Computed values

At the HSE06 level, Zn$_{4}$RuO$_{6}$ in R$\bar{3}$c, #167 shows a magnetization M of 0.18 μB per atom.